Computed values

| crystal | case | method | remark | Ru–H separation at the saddle point for the bond that forms [angstrom] | Ru–O separation at the saddle point for the bond that breaks [angstrom] | lower bound on the magnitude of the imaginary vibrational frequency at the transition state [cm⁻¹] | ΔE_ZPE of the transition state with respect to the isolated reactants [eV] |
|---|---|---|---|---|---|---|---|
| β-Si3N4(0001) with 6.0 OH and 6.0 NH per nm², carrying the product of Ru(dmbd)(CO)3 → Ru(dmbd)(CO)2* + CO | reaction Ru(dmbd)(CO)2* + H2 → Ru(dmbd)(CO)2(H2) (which leaves the surface), surface cell area 1.50 nm² | r2SCAN+rVV10 | the saddle may be that of another motion; the slab has a lower form | 2.31 | 3.07 | 51 | 0.06 |